Simulation summary

Task: estimate the PBEsol result for Pb₃HfNb₂O₉ (Cmmm, #65) ((001) plane strained biaxially by +2.4%, remaining dimensions unchanged) (remark: doubtful).
Answer: energy relative to the unstrained cell 19.53 meV/atom